Simulation summary

According to DFT (PBEsol), La3Y3InGa2Ge3 (C2) (-1.5% isotropic strain within the (001) plane) has a theoretical E_gap of 0.00 eV. According to HISS, Rh2CuAl (I4/mmm) (on the lattice of Pt2CuAl) has a lowest optical-branch frequency at the BZ center (negative for an imaginary mode) of 119.7 cm⁻¹.